Calculated properties

NbMg4SbAs6 in Cm by PET-MAD-S 1.6+D3(BJ) (machine-learned potential) (remark: doubtful: the cell and its end members may not have kept one structure) -> Mg2SbAs3–Mg2NbAs3 mixing energy (Cmc21 endmembers as reference) 29.97 meV/atom
intermetallic MgTi2Mo in P4/mmm, (110)-oriented surface, 11.4 Å film by DFT-LDA (remark: doubtful: it includes the strain energy of another functional's geometry) -> E_surf 1.93 J/m^2
BiCuSF2 in Cmcm, (110)-oriented surface, 11.0 Å film by HISS+SOC -> E_vac − E_VBM 6.97 eV
TiSi7C8 in Cm, neutral native Ti interstitial, 64-atom cell, from the pure elements by optB88-vdW (remark: doubtful: it includes the strain energy of another functional's geometry) -> E_form 4.91 eV
Hf4C2SiGe in P-6m2 by GGA-PBEsol -> K0 169 GPa
intermetallic Hf2TaRu in P4/mmm, (110)-oriented surface, 6.8 Å film by MS1 -> density of states N(E) averaged over approximately EF ± 0.2 eV 0.945 states/eV per atom
intermetallic BaSr2Bi2 in P-3m1 by GGA-PBEsol (remark: doubtful) -> c-axis length 7.268 Å
Pd5PtGeSi2 in Amm2 by v2-sregTM -> density of states N(E) averaged over approximately EF ± 0.2 eV 0.209 states/eV per atom
calcium scandium cobalt oxide Ca3ScCoO6 in R-3c, Ir substituting for Co, 1 in 4 by HSE06 hybrid DFT (remark: doubtful: it includes the strain energy of another functional's geometry) -> substitution energy E_sub 1.93 eV
In2Hf4BN in P-3m1 by r2SCAN+SOC -> density of states N(E) averaged over approximately EF ± 0.4 eV 0.358 states/eV per atom
Ni5Pd3Cu4Sn4 in Pmmm by MS1 -> density of states N(E) averaged over approximately EF ± 0.4 eV 0.536 states/eV per atom
intermetallic Ti6GaSn2 in P31m, neutral native Sn interstitial, 27-atom cell by DFT-LDA -> density of states N(E) averaged over approximately EF ± 0.4 eV 0.966 states/eV per atom